According to r2SCAN+SOC, a neutral titanium-on-niobium antisite defect (Ti_Nb) in HfNb2Ti3C6 in C2/m (vs. pure elements, 36 atoms/cell) (remark: doubtful: it includes the strain energy of another functional's geometry) has a formation energy E_f of -0.57 eV. According to MACE-MPA-0 (machine-learned potential), a neutral silicon-on-germanium antisite defect (Si_Ge) in GeSiO4 in P-421m (vs. pure elements, 24 atoms/cell) has a formation energy E_f of -2.83 eV. At the LDA level, a neutral tellurium monovacancy (v_Te) (site 9 of 10) in HfVPd3Te10 in P1 (vs. pure elements, 30 atoms/cell) (remark: doubtful: it includes the strain energy of another functional's geometry) shows a formation energy E_f of 1.70 eV. According to r2SCAN, a neutral Ru-on-Nb antisite in YNb2Ru3 in P4/mmm (24-atom cell, from the pure elements) has a formation energy E_f of 1.89 eV. At the PBEsol level, a neutral scandium monovacancy (V_Sc) (14-fold site) in Sc6PtSn2 in P31m (vs. pure elements, 27 atoms/cell) shows a formation energy E_f of 2.16 eV. According to r2SCAN+rVV10, a neutral native oxygen interstitial (O_i) in BaNiSe2O8 in R-3 (vs. pure elements, 36 atoms/cell) has a formation energy E_f of 2.36 eV. According to PBEsol, neutral copper in an interstitial position (Cu_i) in CsNbP2O8 in C2/m (vs. pure elements, 36 atoms/cell) has a formation energy E_f of 1.77 eV. At the r2SCAN level, neutral hydrogen in an interstitial position (H_i) in BaMnS2O8 in R-3 (vs. pure elements, 36 atoms/cell) shows a formation energy E_f of 3.72 eV.